Within PBEsol, Ta<sub>W</sub> in monoclinic calcium tungsten oxide (C2/c, no. 15) (sublattice concentration 1/4) (remark: doubtful: it relaxed to a cell whose proportions differ from the given one's by over 8%) is found to have a cell spin magnetic moment of 1 μB and a largest local magnetic moment (spin contribution) of 0.128 μB.
Within HISS, Vac<sub>S</sub><sup>×</sup> (6-fold site) in cubic Mg<sub>6</sub>CrS<sub>8</sub> (Fm-3m, no. 225) (cell size N<sub>atoms</sub> = 30) is found to have a cell spin magnetic moment of 6 μB and a largest local magnetic moment (spin contribution) of 3.005 μB.
H<sub>O</sub> (4-fold site) in M-yttrium niobate (sublattice concentration 1/16) was studied in SCAN, where its cell spin magnetic moment equals 1 μB and its largest local magnetic moment (spin contribution) equals 0.708 μB.
Within r2SCAN, a neutral As-on-S antisite in LaAsS (Pnma) (48-atom cell) is found to have a cell spin magnetic moment of 1 μB and a largest local magnetic moment (spin contribution) of 0.439 μB.